First-principles data

PBEsol run on Zn3SSe2 [P3m1], neutral H interstitial, 36-atom cell (remark: doubtful: the moment doesn't fit the electron count, so bands are partly filled on this k-mesh) finished: total magnetic moment per cell = 0.875 μ_B, maximum site-projected spin moment = 0.111 μ_B
BLYP run on Rb4PbBr6 [R-3c], Se substituting for Br (SeBr), with 8.33% selenium finished: total magnetic moment per cell = 0.999 μ_B, maximum site-projected spin moment = 0.311 μ_B
LDA run on RbPbAs [P63mc], neutral Pb vacancy (VPb), cell size N_atoms = 24 (remark: doubtful) finished: total magnetic moment per cell = 0.446 μ_B, maximum site-projected spin moment = 0.070 μ_B
r2SCAN run on KSrRhH6 [F-43m], neutral H vacancy, 36-atom cell finished: total magnetic moment per cell = 1 μ_B, maximum site-projected spin moment = 0.207 μ_B
r2SCAN run on ramsdellite TiO2 [Pnma], Ca substituting for Ti, 25% Ca finished: total magnetic moment per cell = 2 μ_B, maximum site-projected spin moment = 1.054 μ_B
LDA run on ScIn2Ga3N6 [P3m1], C substituting for N (CN) (next to 3 Ga and 1 Sc), 1/24 substitution finished: total magnetic moment per cell = 0.992 μ_B, maximum site-projected spin moment = 0.310 μ_B
PBEsol+SOC run on tetragonal WO3 [P4/ncc], Co substituting for W, 1 in 8 finished: total magnetic moment per cell = 3.002 μ_B, maximum site-projected spin moment = 1.056 μ_B, largest orbital moment magnitude on any atom = 0.009 μ_B
WC run on CdZn5S2Se4 [P1], As substituting for Se (AsSe) (site 2 of 4), 1/8 substitution (remark: doubtful) finished: total magnetic moment per cell = 0.000 μ_B, maximum site-projected spin moment = 0.000 μ_B